Simulation summary

1. Ag2SiTe3 (Imm2, no. 44): MACE-MPA-0 (machine-learned potential) lowest optical phonon at the zone centre (negative if imaginary) 26.86 cm⁻¹
2. CoRu2Ni3Si6 (P4mm, no. 99): MACE-MPA-0 (machine-learned potential) lowest optical phonon at the zone centre (negative if imaginary) 76.42 cm⁻¹
3. Sr2Au2PAs (P-6m2): GAM lowest optical phonon at the zone centre (negative if imaginary) 43.24 cm⁻¹
4. C18H4F4N4Se4 (P-1): r2SCAN+D4 lowest optical phonon at the zone centre (negative if imaginary) 29.75 cm⁻¹, mean electronic relative permittivity 4.066, long-wavelength refractive index (mean over directions) 2.017
5. Nb2Co4Si3 (P-3m1, no. 164): DFT (LDA) lowest optical phonon at the zone centre (negative if imaginary) -172.6 cm⁻¹
6. MnPd2Co (I4/mmm, no. 139): DFT-PBEsol lowest optical phonon at the zone centre (negative if imaginary) 133.1 cm⁻¹
7. UFe2P2 (P4/nmm), +1% biaxial strain in the (001) plane: DFT-PBEsol lowest optical phonon at the zone centre (negative if imaginary) 70.87 cm⁻¹
8. SnGe12Pb3 (Pm, no. 6): PET-OMat-S (machine-learned potential) lowest optical phonon at the zone centre (negative if imaginary) 25.12 cm⁻¹
9. Ta5Cu (C2/m, no. 12): DFT-PBEsol lowest optical phonon at the zone centre (negative if imaginary) 51.16 cm⁻¹
10. Sn2PtSe6 (C2/m, no. 12): rev-vdW-DF2 lowest optical phonon at the zone centre (negative if imaginary) 51.67 cm⁻¹
11. Cs2AgCl (Cmcm, no. 63): DFT-PBEsol lowest optical phonon at the zone centre (negative if imaginary) 16.85 cm⁻¹
12. In4B2N3As3 (P3m1, no. 156): MACE-MPA-0 (machine-learned potential) (remark: doubtful: it relaxed to a cell whose proportions differ from the given one's by over 8%) lowest optical phonon at the zone centre (negative if imaginary) -84.79 cm⁻¹
13. BaRa2Sc3Si3H3 (R3, no. 146): DFT-PBEsol (remark: doubtful: it relaxed to a cell whose proportions differ from the given one's by over 8%) lowest optical phonon at the zone centre (negative if imaginary) -42.86 cm⁻¹
14. In2Al3P4Sb (Imm2): PET-OMat-S (machine-learned potential) lowest optical phonon at the zone centre (negative if imaginary) 59.27 cm⁻¹
15. NaC9H7O7 (P-1): DFT-PBEsol lowest optical phonon at the zone centre (negative if imaginary) 54.67 cm⁻¹, mean electronic relative permittivity 2.694, long-wavelength refractive index (mean over directions) 1.641
16. Al5PSb4 (I-4, no. 82): DFT-PBEsol lowest optical phonon at the zone centre (negative if imaginary) 79.60 cm⁻¹